Simulation summary

With DFT (PBEsol), we obtain for the (001) surface of Cr (Im-3m) (12.7 Å film) (remark: doubtful) a N(E) within ~0.2 eV of E$_F$ of 0.641 states/eV per atom, a degree of spin polarisation around E$_F$ of 16.80 % and a maximum local spin moment of 2.225 Bohr magnetons.